[PBE+D3(BJ)] hafnium platinum selenide (HfPtSe₄) (P2/m, No. 10): shortest Se–X distance (X in the first shell) = 2.545 Å, longest Se–neighbour distance in the first coordination sphere = 2.669 Å
[rev-vdW-DF2] Sn₄S₂SeTe (Pm, No. 6): shortest Se–X distance (X in the first shell) = 2.762 Å, longest Se–neighbour distance in the first coordination sphere = 2.825 Å
[PBE] LuScTa2Se8 (Cm): shortest Se–X distance (X in the first shell) = 2.344 Å, longest Se–neighbour distance in the first coordination sphere = 2.881 Å
[PBE+D3(BJ)] Ga₂S₂Se (P3̄m1, No. 164), external pressure of 1 GPa (remark: doubtful): shortest Se–X distance (X in the first shell) = 2.307 Å, longest Se–neighbour distance in the first coordination sphere = 2.307 Å
[PBEsol] potassium iron selenide (KFeSe₂) (C2/c, No. 15): shortest Se–X distance (X in the first shell) = 2.308 Å, longest Se–neighbour distance in the first coordination sphere = 2.316 Å
[PBE+D3(BJ)] ReMoS₂Se₂ (Pm, No. 6): shortest Se–X distance (X in the first shell) = 2.499 Å, longest Se–neighbour distance in the first coordination sphere = 2.567 Å
[PBE+D3(BJ)] Mo₄Se₇Te (Pm, No. 6): shortest Se–X distance (X in the first shell) = 2.522 Å, longest Se–neighbour distance in the first coordination sphere = 2.533 Å
[PBE] magnesium tin zinc selenide (Mg₆SnZnSe₈) (C2/m, No. 12): shortest Se–X distance (X in the first shell) = 2.717 Å, longest Se–neighbour distance in the first coordination sphere = 2.918 Å
[PBEsol] La₄O₄SSe (P2/m, No. 10): shortest Se–X distance (X in the first shell) = 3.060 Å, longest Se–neighbour distance in the first coordination sphere = 3.076 Å
[PBE+D3(BJ)] MoWSe₂Te₂ (P2₁/m, No. 11): shortest Se–X distance (X in the first shell) = 2.502 Å, longest Se–neighbour distance in the first coordination sphere = 2.550 Å
[r2SCAN+D3(BJ)] ZrSnS2Se2 (Cm): shortest Se–X distance (X in the first shell) = 2.671 Å, longest Se–neighbour distance in the first coordination sphere = 2.771 Å
[PBEsol] CdZn3Se3Te (Cm): shortest Se–X distance (X in the first shell) = 2.466 Å, longest Se–neighbour distance in the first coordination sphere = 2.602 Å